We ran OFR2 on a monoclinic Ga1 Pt1 S1(100) slab (space group P2_1, monoclinic) (11.0 Å film) (remark: doubtful: it includes the strain energy of another functional's geometry) and found that its surface energy is 0.64 J/m2.
When a hexagonal Ni3 Sc2 Si1(10-10) slab (space group P6_3/mmc, hexagonal) (8.6 Å film) is calculated with HSE06 (remark: doubtful: it includes the strain energy of another functional's geometry), the surface energy is 1.90 J/m2.
When an orthorhombic B1 Ga2 N2 P1(100) slab (space group Imm2, orthorhombic) (9.6 Å film) is calculated with PBEsol+D3(BJ) (remark: doubtful: it includes the strain energy of another functional's geometry), the surface energy is 1.76 J/m2.
We ran WC on the (110) surface of CoPtCu (space group P4mm) (7.6 Å film) (remark: doubtful: it includes the strain energy of another functional's geometry) and found that its surface energy is 2.38 J/m2.
We ran LDA on the (110) surface of Zr2FeIn (space group P4/mmm) (8.9 Å film) (remark: doubtful: it includes the strain energy of another functional's geometry) and found that its surface energy is 1.66 J/m2.
When a hexagonal C2 N2 Nb1 Ta3(11-20) slab (space group P-6m2, hexagonal) (6.0 Å film) is calculated with r2SCAN, the surface energy is 2.93 J/m2.
We ran HSE06 on a tetragonal Cu1 Ni1 Si2 Y1(100) slab (space group I-4m2, tetragonal) (11.8 Å film) (remark: doubtful: it includes the strain energy of another functional's geometry) and found that its surface energy is 1.88 J/m2.
When a trigonal Cu2 Li1 P2 Yb1(10-10) slab (space group P-3m1, trigonal) (10.2 Å film) is calculated with PBEsol, the surface energy is 1.73 J/m2.
When a tetragonal Al5 Ni2 Ru1 Ti2(101) slab (space group P4/mmm, tetragonal) (11.4 Å film) is calculated with r2SCAN+rVV10 (remark: doubtful: it includes the strain energy of another functional's geometry), the surface energy is 2.59 J/m2.
When an orthorhombic Pb2 S3 Sn1(100) slab (space group Imm2, orthorhombic) (8.3 Å film) is calculated with PBEsol, the surface energy is 0.30 J/m2.
When an orthorhombic Hg2 Mg1 Se3(010) slab (space group Imm2, orthorhombic) (12.9 Å film) is calculated with r2SCAN, the surface energy is 0.20 J/m2.
We ran r2SCAN on a hexagonal Rh2 Sn3(11-20) slab (space group P6_3/mmc, hexagonal) (8.3 Å film) and found that its surface energy is 1.15 J/m2.